crystal; case; functional; remark; result
free pair of neutral manganese and iron atoms; lowest electronic state found, relative to the separate atoms; scalar-relativistic CCSD(T); not checked against measurements; "interaction potential at an internuclear distance of 1.2 Å 18.43 eV; interaction potential at an internuclear distance of 1.8 Å 2.481 eV; interaction potential at an internuclear distance of 2 Å 1.083 eV; interaction potential at an internuclear distance of 2.2 Å 0.345 eV"
free pair of neutral phosphorus and zinc atoms; lowest electronic state found, relative to the separate atoms; scalar-relativistic MP2; not checked against measurements; "interaction potential at an internuclear distance of 0.2 Å 8566.7 eV; interaction potential at an internuclear distance of 0.25 Å 5360.7 eV; interaction potential at an internuclear distance of 0.3 Å 3500.9 eV; interaction potential at an internuclear distance of 0.35 Å 2353.1 eV; interaction potential at an internuclear distance of 0.4 Å 1636.4 eV; interaction potential at an internuclear distance of 0.45 Å 1179.4 eV"
free pair of neutral hydrogen and boron atoms; lowest electronic state found, relative to the separate atoms; scalar-relativistic r2SCAN; not checked against measurements; "interaction potential at an internuclear distance of 0.6 Å 11.25 eV; interaction potential at an internuclear distance of 0.7 Å 4.608 eV; interaction potential at an internuclear distance of 0.8 Å 0.759 eV; interaction potential at an internuclear distance of 0.9 Å -1.435 eV; interaction potential at an internuclear distance of 1 Å -2.631 eV"
free pair of neutral strontium and iodine atoms; lowest electronic state found, relative to the separate atoms; scalar-relativistic MP2; not checked against measurements; "interaction potential at an internuclear distance of 0.9 Å 392.6 eV; interaction potential at an internuclear distance of 1 Å 262.1 eV; interaction potential at an internuclear distance of 1.1 Å 180.7 eV; interaction potential at an internuclear distance of 1.2 Å 126.2 eV; interaction potential at an internuclear distance of 1.3 Å 88.94 eV; interaction potential at an internuclear distance of 1.4 Å 63.41 eV"
free pair of neutral magnesium and manganese atoms; lowest electronic state found, relative to the separate atoms; scalar-relativistic r2SCAN; not checked against measurements; "interaction potential at an internuclear distance of 1 Å 61.42 eV; interaction potential at an internuclear distance of 1.1 Å 39.62 eV; interaction potential at an internuclear distance of 1.2 Å 26.06 eV; interaction potential at an internuclear distance of 1.3 Å 17.56 eV; interaction potential at an internuclear distance of 1.4 Å 12.13 eV; interaction potential at an internuclear distance of 1.5 Å 8.630 eV"
free pair of neutral oxygen and sodium atoms; lowest electronic state found, relative to the separate atoms; scalar-relativistic Hartree-Fock; not checked against measurements; "interaction potential at an internuclear distance of 0.3 Å 949.1 eV; interaction potential at an internuclear distance of 0.35 Å 658.9 eV; interaction potential at an internuclear distance of 0.4 Å 465.6 eV; interaction potential at an internuclear distance of 0.45 Å 334.0 eV; interaction potential at an internuclear distance of 0.5 Å 242.3 eV; interaction potential at an internuclear distance of 0.6 Å 133.2 eV"
free pair of neutral hydrogen and lead atoms; lowest electronic state found, relative to the separate atoms; scalar-relativistic PBE0; not checked against measurements; "interaction potential at an internuclear distance of 0.07 Å 8794.0 eV; interaction potential at an internuclear distance of 0.1 Å 5002.0 eV; interaction potential at an internuclear distance of 0.125 Å 3410.0 eV; interaction potential at an internuclear distance of 0.15 Å 2428.4 eV; interaction potential at an internuclear distance of 0.2 Å 1353.3 eV; interaction potential at an internuclear distance of 0.25 Å 837.7 eV"
free pair of neutral lutetium and iridium atoms; lowest electronic state found, relative to the separate atoms; scalar-relativistic LDA; not checked against measurements; interaction potential at an internuclear distance of 1 Å 261.8 eV
free pair of neutral helium and thallium atoms; lowest electronic state found, relative to the separate atoms; scalar-relativistic Hartree-Fock; not checked against measurements; "interaction potential at an internuclear distance of 0.35 Å 750.3 eV; interaction potential at an internuclear distance of 0.4 Å 531.8 eV; interaction potential at an internuclear distance of 0.45 Å 384.8 eV; interaction potential at an internuclear distance of 0.5 Å 284.0 eV"
an isolated pair of neutral Mn and W atoms; lowest electronic state found, relative to the separate atoms; scalar-relativistic r2SCAN; not checked against measurements; "interaction potential at an internuclear distance of 0.7 Å 673.7 eV; interaction potential at an internuclear distance of 0.8 Å 372.8 eV; interaction potential at an internuclear distance of 0.9 Å 211.4 eV"
free pair of neutral gallium and krypton atoms; lowest electronic state found, relative to the separate atoms; scalar-relativistic ωB97M-V; not checked against measurements; "interaction potential at an internuclear distance of 0.25 Å 11294.9 eV; interaction potential at an internuclear distance of 0.3 Å 7327.8 eV; interaction potential at an internuclear distance of 0.35 Å 4878.1 eV; interaction potential at an internuclear distance of 0.4 Å 3409.0 eV; interaction potential at an internuclear distance of 0.45 Å 2441.8 eV; interaction potential at an internuclear distance of 0.5 Å 1779.9 eV"
an isolated pair of neutral Ne and Pt atoms; lowest electronic state found, relative to the separate atoms; scalar-relativistic PBE0; "not checked against measurements; lacks spin-orbit coupling, which matters here"; "interaction potential at an internuclear distance of 0.9 Å 138.4 eV; interaction potential at an internuclear distance of 1 Å 86.29 eV; interaction potential at an internuclear distance of 1.1 Å 53.43 eV; interaction potential at an internuclear distance of 1.2 Å 32.80 eV; interaction potential at an internuclear distance of 1.3 Å 20.02 eV; interaction potential at an internuclear distance of 1.4 Å 12.23 eV"
an isolated pair of neutral Ge and Rb atoms; lowest electronic state found, relative to the separate atoms; scalar-relativistic MP2; not checked against measurements; "interaction potential at an internuclear distance of 0.4 Å 3608.6 eV; interaction potential at an internuclear distance of 0.45 Å 2573.7 eV; interaction potential at an internuclear distance of 0.5 Å 1887.5 eV; interaction potential at an internuclear distance of 0.6 Å 1074.4 eV; interaction potential at an internuclear distance of 0.7 Å 595.7 eV; interaction potential at an internuclear distance of 0.8 Å 352.0 eV"
free pair of neutral sodium and platinum atoms; lowest electronic state found, relative to the separate atoms; scalar-relativistic CCSD(T); "not checked against measurements; less sure, as one determinant describes the pair poorly"; interaction potential at an internuclear distance of 0.8 Å 254.3 eV
free pair of neutral niobium and molybdenum atoms; lowest electronic state found, relative to the separate atoms; scalar-relativistic MP2; "not checked against measurements; far from CCSD(T), as second order isn't enough"; interaction potential at an internuclear distance of 1.4 Å 14.16 eV
an isolated pair of neutral Cd and Os atoms; lowest electronic state found, relative to the separate atoms; scalar-relativistic ωB97M-V; not checked against measurements; "interaction potential at an internuclear distance of 0.9 Å 439.9 eV; interaction potential at an internuclear distance of 1 Å 273.9 eV"
an isolated pair of neutral Sc and La atoms; lowest electronic state found, relative to the separate atoms; scalar-relativistic CCSD(T); not checked against measurements; "interaction potential at an internuclear distance of 0.4 Å 3610.4 eV; interaction potential at an internuclear distance of 0.45 Å 2633.0 eV; interaction potential at an internuclear distance of 0.5 Å 1930.5 eV; interaction potential at an internuclear distance of 0.6 Å 1060.8 eV; interaction potential at an internuclear distance of 0.7 Å 626.3 eV; interaction potential at an internuclear distance of 0.8 Å 397.1 eV"
free pair of neutral cadmium and antimony atoms; lowest electronic state found, relative to the separate atoms; scalar-relativistic LDA; not checked against measurements; "interaction potential at an internuclear distance of 0.8 Å 681.9 eV; interaction potential at an internuclear distance of 0.9 Å 433.2 eV; interaction potential at an internuclear distance of 1 Å 278.4 eV; interaction potential at an internuclear distance of 1.1 Å 178.3 eV; interaction potential at an internuclear distance of 1.2 Å 114.2 eV; interaction potential at an internuclear distance of 1.3 Å 73.33 eV"
free pair of neutral calcium and lutetium atoms; lowest electronic state found, relative to the separate atoms; scalar-relativistic r2SCAN; not checked against measurements; "interaction potential at an internuclear distance of 0.3 Å 8145.7 eV; interaction potential at an internuclear distance of 0.35 Å 5422.4 eV; interaction potential at an internuclear distance of 0.4 Å 3724.8 eV; interaction potential at an internuclear distance of 0.45 Å 2596.8 eV; interaction potential at an internuclear distance of 0.5 Å 1848.3 eV; interaction potential at an internuclear distance of 0.6 Å 1006.7 eV"
free pair of neutral cobalt and tellurium atoms; lowest electronic state found, relative to the separate atoms; scalar-relativistic r2SCAN; "not checked against measurements; r2SCAN's free Co atom has a configuration that isn't the lowest in CCSD(T)"; "interaction potential at an internuclear distance of 1 Å 158.6 eV; interaction potential at an internuclear distance of 1.1 Å 98.45 eV; interaction potential at an internuclear distance of 1.2 Å 62.10 eV; interaction potential at an internuclear distance of 1.3 Å 39.23 eV; interaction potential at an internuclear distance of 1.4 Å 24.61 eV; interaction potential at an internuclear distance of 1.5 Å 14.40 eV"
an isolated pair of neutral Ca and Nb atoms; lowest electronic state found, relative to the separate atoms; scalar-relativistic LDA; not checked against measurements; "interaction potential at an internuclear distance of 2 Å -0.170 eV; interaction potential at an internuclear distance of 2.2 Å -1.149 eV; interaction potential at an internuclear distance of 2.4 Å -1.636 eV"
free pair of neutral cobalt and mercury atoms; lowest electronic state found, relative to the separate atoms; scalar-relativistic MP2; "not checked against measurements; far from CCSD(T), as second order isn't enough"; interaction potential at an internuclear distance of 1.6 Å 12.87 eV
free pair of neutral boron and silver atoms; lowest electronic state found, relative to the separate atoms; scalar-relativistic CCSD(T); not checked against measurements; "interaction potential at an internuclear distance of 0.4 Å 922.3 eV; interaction potential at an internuclear distance of 0.45 Å 672.5 eV; interaction potential at an internuclear distance of 0.5 Å 504.0 eV; interaction potential at an internuclear distance of 0.6 Å 295.9 eV; interaction potential at an internuclear distance of 0.7 Å 170.6 eV; interaction potential at an internuclear distance of 0.8 Å 98.13 eV"
isolated Te⁰–Te⁰ atom pair; lowest electronic state found, relative to the separate atoms; scalar-relativistic Hartree-Fock; not checked against measurements; "interaction potential at an internuclear distance of 0.8 Å 794.7 eV; interaction potential at an internuclear distance of 0.9 Å 507.7 eV; interaction potential at an internuclear distance of 1 Å 324.2 eV; interaction potential at an internuclear distance of 1.1 Å 210.8 eV; interaction potential at an internuclear distance of 1.2 Å 140.3 eV; interaction potential at an internuclear distance of 1.3 Å 95.27 eV"
an isolated pair of neutral Al and Cr atoms; lowest electronic state found, relative to the separate atoms; scalar-relativistic CCSD(T); not checked against measurements; "interaction potential at an internuclear distance of 0.45 Å 892.8 eV; interaction potential at an internuclear distance of 0.5 Å 659.1 eV; interaction potential at an internuclear distance of 0.6 Å 388.7 eV; interaction potential at an internuclear distance of 0.7 Å 248.1 eV; interaction potential at an internuclear distance of 0.8 Å 162.5 eV; interaction potential at an internuclear distance of 1 Å 64.84 eV"
free pair of neutral neon and iodine atoms; lowest electronic state found, relative to the separate atoms; scalar-relativistic LDA; not checked against measurements; interaction potential at an internuclear distance of 3 Å -0.042 eV
free pair of neutral bromine and iodine atoms; lowest electronic state found, relative to the separate atoms; scalar-relativistic r2SCAN; not checked against measurements; "interaction potential at an internuclear distance of 0.7 Å 927.7 eV; interaction potential at an internuclear distance of 0.8 Å 564.4 eV; interaction potential at an internuclear distance of 0.9 Å 352.1 eV; interaction potential at an internuclear distance of 1 Å 228.2 eV; interaction potential at an internuclear distance of 1.1 Å 152.5 eV; interaction potential at an internuclear distance of 1.2 Å 103.3 eV"
an isolated pair of neutral Ne and Y atoms; lowest electronic state found, relative to the separate atoms; scalar-relativistic LDA; not checked against measurements; "interaction potential at an internuclear distance of 1.1 Å 44.02 eV; interaction potential at an internuclear distance of 1.2 Å 29.42 eV; interaction potential at an internuclear distance of 1.3 Å 19.46 eV; interaction potential at an internuclear distance of 1.4 Å 12.69 eV; interaction potential at an internuclear distance of 1.5 Å 8.163 eV; interaction potential at an internuclear distance of 1.6 Å 5.191 eV"
free pair of neutral strontium and lanthanum atoms; lowest electronic state found, relative to the separate atoms; scalar-relativistic PBE0; not checked against measurements; "interaction potential at an internuclear distance of 0.8 Å 616.1 eV; interaction potential at an internuclear distance of 0.9 Å 397.2 eV; interaction potential at an internuclear distance of 1 Å 266.6 eV; interaction potential at an internuclear distance of 1.1 Å 183.0 eV; interaction potential at an internuclear distance of 1.2 Å 126.8 eV; interaction potential at an internuclear distance of 1.3 Å 88.14 eV"
an isolated pair of neutral Ca and Cr atoms; lowest electronic state found, relative to the separate atoms; scalar-relativistic ωB97M-V; not checked against measurements; "interaction potential at an internuclear distance of 0.5 Å 938.5 eV; interaction potential at an internuclear distance of 0.6 Å 537.7 eV; interaction potential at an internuclear distance of 0.7 Å 296.4 eV; interaction potential at an internuclear distance of 0.8 Å 172.6 eV; interaction potential at an internuclear distance of 0.9 Å 110.4 eV; interaction potential at an internuclear distance of 1 Å 71.07 eV"
free pair of neutral cobalt and gold atoms; lowest electronic state found, relative to the separate atoms; scalar-relativistic r2SCAN; "not checked against measurements; r2SCAN's free Co atom has a configuration that isn't the lowest in CCSD(T)"; "interaction potential at an internuclear distance of 1 Å 160.5 eV; interaction potential at an internuclear distance of 1.1 Å 100.7 eV; interaction potential at an internuclear distance of 1.2 Å 63.67 eV; interaction potential at an internuclear distance of 1.3 Å 40.16 eV; interaction potential at an internuclear distance of 1.4 Å 24.86 eV; interaction potential at an internuclear distance of 1.5 Å 15.02 eV"
free pair of neutral fluorine and iron atoms; lowest electronic state found, relative to the separate atoms; scalar-relativistic LDA; not checked against measurements; "interaction potential at an internuclear distance of 0.4 Å 935.6 eV; interaction potential at an internuclear distance of 0.45 Å 648.1 eV; interaction potential at an internuclear distance of 0.5 Å 454.8 eV; interaction potential at an internuclear distance of 0.6 Å 235.6 eV; interaction potential at an internuclear distance of 0.7 Å 130.8 eV; interaction potential at an internuclear distance of 0.8 Å 76.43 eV"